{"compound": "Y₂AgSn", "space_group": "Amm2", "method": "r2SCAN", "ρ(300 K) [uOhm cm]": 43.0}
{"compound": "K₂AlTlI₆", "space_group": "R3", "system": "lattice parameters set to K₂ScTlI₆ values", "method": "r2SCAN", "mean nearest-neighbor separation [Å]": 3.025, "mean Al-site bond distance (CN = 6) [Å]": 2.806}
{"compound": "Sc2SnS", "space_group": "R-3m", "method": "r2SCAN", "density [g/cm3]": 4.787, "mean nearest-neighbor separation [Å]": 2.679, "cell parameter a [Å]": 3.627, "lattice parameter c [Å]": 21.98, "mean Sn-site bond distance (CN = 6) [Å]": 3.026}
{"compound": "Sr₂YSbO₆", "space_group": "C2/m", "system": "lattice parameters set to Sr₂ScSbO₆ values", "method": "DD-RSH-CAM+SOC", "theoretical E_g^dir [eV]": 8.392}
{"compound": "Ti8Pd", "space_group": "I4/mmm", "method": "PBEsol", "formation energy from the elements [eV per atom]": -0.10}
{"compound": "ZnRh₃", "space_group": "P-6m2", "method": "HSE06", "remark": "doubtful: it includes the strain energy of another functional's geometry", "formation energy from the elements [eV per atom]": -0.14}
{"compound": "Ti4MoWAl6", "space_group": "C2/m", "system": "+1.6% uniaxial strain along [010], other dimensions held", "method": "SCAN+rVV10", "electronic density of states near the Fermi level (within about 0.4 eV) [states/eV per atom]": 0.581}
{"compound": "BeHgMnSe₃", "space_group": "Imm2", "method": "HSE06", "remark": "not the ground state", "formation energy from the elements [eV per atom]": -0.69}
{"compound": "Al₄NSb₃", "space_group": "I-42m", "system": "+4.5% uniaxial deformation along [110]", "method": "HSE03+SOC", "theoretical E_g [eV]": 0.16}
{"compound": "Nb2MoW", "space_group": "Ama2", "method": "vdW-DF3-opt2", "cell volume per atom [Å³ per atom]": 16.9}
{"compound": "MgCdS₂", "space_group": "P-4m2", "system": "(001) plane strained biaxially by -1.2%", "method": "r2SCAN", "cell volume per atom [Å³ per atom]": 23.8}
{"compound": "Ga3Al2AsSb4", "space_group": "Imm2", "method": "PBEsol", "G_VRH [GPa]": 31.85, "Hill-averaged Young's modulus [GPa]": 80.17, "ν_H": 0.259, "Vickers hardness H_V from an empirical formula [GPa]": 4.809, "longitudinal sound velocity v_l (polycrystalline) [km/s]": 4.433}